diamond cubic Si, (Au(Si) + Sb(Si)) complex, net charge -1, electron spin 1/2, roughly Cs local symmetry by r2SCAN on HSE06 geometries -> combined contribution of all gold atoms to the net spin magnetisation 0.18 electrons, combined contribution of all antimony atoms to the net spin magnetisation 0.00 electrons, combined contribution of all silicon atoms to the net spin magnetisation 0.81 electrons
HfZrO4 in Pc, Au on Hf's site, polar orthorhombic phase, Hf and Zr in alternate (001) planes, charge 0, spin 1/2, about C1 symmetry by r2SCAN on HSE06 geometries -> combined contribution of all gold atoms to the net spin magnetisation 0.34 electrons, combined contribution of all hafnium atoms to the net spin magnetisation 0.00 electrons, combined contribution of all oxygen atoms to the net spin magnetisation 0.66 electrons, combined contribution of all zirconium atoms to the net spin magnetisation 0.00 electrons